First-principles data

Within ωB97X-D3(BJ), the transition state of the gas-phase ligand exchange NbBr5 + SiCl4 → NbBr4Cl + SiBrCl3 (singlet path) is found to have a Si-Br distance (forming bond) of 2.46 Å and a BO_Mayer(Si–Br) of the forming bond of 0.70.